Computed values

With PBEsol on HSE06 geometries, we obtain for an O vacancy with added S (charge +4; 5.3 Å into the amorphous Al2O3 from the interface; nearest its centre are S at 0.0 Å, O at 1.6 Å and O at 1.6 Å) in a stack of a-Al₂O₃ on a-InGaZnO₄ (remark: atoms' shifts narrowly missed their lab check; one small model of the interface; includes a wider rearrangement of the stack; atoms move off their sites) an initial-state Al 2p binding-energy shift caused by the defect (one atom 3.2 Å from the defect's centre) of 0.88 eV, an initial-state Al 2p binding-energy shift caused by the defect (one atom 3.3 Å from the defect's centre) of 0.93 eV, an initial-state O 1s binding-energy shift caused by the defect (one atom 3.3 Å from the defect's centre) of 1.84 eV and an initial-state Al 2p binding-energy shift caused by the defect (one atom 3.4 Å from the defect's centre) of 1.04 eV.